InMn2Rh3 (P4/mmm) (-1.6% uniaxial strain along [001]) was studied in DFT-PBEsol, where its average transverse strain equals 0.590 %.
Within DFT-r2SCAN, Cr2W4NbZrN4 (I4mm, #107) (uniaxial [001] strain of +2.4%) is found to have an average transverse strain of -0.514 %.
Ba4Zr3S10 (I4/mmm) (-3% uniaxial strain along [110]) was studied in DFT-HSE06, where its average transverse strain equals 0.913 %.
Within DFT-r2SCAN, SnInMgSb (P4mm, #99) (uniaxial [001] strain of +0.75%) is found to have an average transverse strain of -0.276 %.
Within DFT-r2SCAN, tetragonal Mo5Si3 (I4/mcm, #140) (uniaxial [110] strain of +1.5%) is found to have an average transverse strain of -0.397 %.
Within DFT-r2SCAN, Co4Ru5 (I4/mmm) (+1% uniaxial strain along [110]) is found to have an average transverse strain of -0.299 %.
tetragonal WCaO4 (uniaxial [001] strain of +1.5%) was studied in DFT-r2SCAN, where its average transverse strain equals -0.313 %.
Ba3FeSn2O9 (P-3m1) (+0.8% uniaxial strain along [11-20]) was studied in DFT-r2SCAN, where its average transverse strain equals -0.205 %.
In2Pd4LuMg (R-3m, #166) (uniaxial [0001] strain of -0.75%) was studied in DFT-r2SCAN, where its average transverse strain equals 0.205 %.
Within DFT-PBEsol, O3-CoNaO2 (R-3m, #166) (uniaxial [1-100] strain of -0.5%) is found to have an average transverse strain of 0.130 %.
Within DFT-r2SCAN, In2Zr6N (P4/mmm, #123) (uniaxial [110] strain of +1%) is found to have an average transverse strain of -0.374 %.
ScGaAl2O6 (P-3m1) (-3% uniaxial strain along [0001]) was studied in DFT-r2SCAN, where its average transverse strain equals 0.844 %.
TaFe6Ga (P4/mmm) (-1.5% uniaxial strain along [001]) was studied in DFT-PBEsol, where its average transverse strain equals 0.595 %.
Within DFT-r2SCAN, CuSr2O2Cl2 (I4/mmm, #139) (uniaxial [110] strain of +2%) is found to have an average transverse strain of -0.570 %.
Within DFT-r2SCAN, Ag2ScO4 (I41/a, #88) (uniaxial [001] strain of +1.5%) is found to have an average transverse strain of -0.443 %.
Within DFT-HSE06, FeBaS2O8 (P-3m1, #164) (uniaxial [0001] strain of +1.5%) is found to have an average transverse strain of -0.336 %.